MnNi2Si (Fm-3m) | DFT (PBE) | D(E) averaged from about 0.2 eV below to about 0.2 eV above E_F 0.682 states/eV per atom | mean magnitude of the group velocity on the Fermi surface 3.959 10⁵ m/s | spin polarization P close to the Fermi level -28.83 % | G_H 24.05 GPa | E_Hill 69.08 GPa | elastic stiffness constant C11 184.1 GPa
VReSe4 (P-3m1), at 0.5 GPa | vdW-DF-cx | D(E) averaged from about 0.4 eV below to about 0.4 eV above E_F 0.667 states/eV per atom | spin polarization P close to the Fermi level -8.73 % | max. atomic spin moment m_s 0.825 Bohr magnetons